Computed values

DFT-r2SCAN gives Tl3CuMn2S4 (space group #8) a ΔHf of -0.63 eV atom⁻¹.
DFT-r2SCAN predicts that ZnSiAs2 (space group Pna21) has a ΔHf of -0.27 eV atom⁻¹. In the lab, ZnSiAs2 (I-42d) shows a formation enthalpy of -92.9 kJ/mol, or -0.241 eV/atom.